DFT results

1. TaNa3P2 [Ibam, orthorhombic]: r2SCAN+rVV10 modulus of rigidity (G) 20 GPa, Young's modulus 50 GPa